compound & space group & method & bulk modulus K [GPa] \\
\hline
LiSnP & R-3m & r²SCAN+rVV10 & 48 \\